Simulation summary

## Na2LiO3 (space group Cm, no. 8)
PBE0 results
calculated direct gap Eg,dir: 4.369 eV

## GaAsS4 (space group I-4), at 1.5 GPa
rev-vdW-DF2 results
calculated band gap: 1.2 eV